Computed values

formula; system; functional; remark; permittivity between fields of ±1 MV/cm (along a); polarization induced by 1 MV/cm (along a) [μC/cm²]; energy density stored at 1 MV/cm (along a) [J/cm³]
(In, Ta) co-doped SrHfO3 perovskite (1 In and 1 Ta on Hf sites per 8 f.u.); minimum-energy arrangement found, unstressed, SG P-1, axes of the pseudocubic cell labeled a ≤ b ≤ c, single domain, T = 0 K, fixed strain; DFT (PBEsol); not checked against measurements; 34.0; 2.92; 1.46